Q: What does PET-OMAD-S (machine-learned potential) give for YGa2AlN4 (space group Pm)?
A: The Voigt–Reuss–Hill shear modulus is 61.63 GPa and the Hill-averaged Young's modulus is 163.3 GPa.